{"formula": "Y₂O₂Te", "sg": "#139", "case": "at 5 GPa", "xc": "DFT-PBEsol", "mean atomic volume [A^3/atom]": 17.7}
{"formula": "Mg2SeS", "sg": "P-4m2", "case": "4 + 4 superlattice", "xc": "PET-OMat-S (machine-learned potential)", "mean atomic volume [A^3/atom]": 25.0}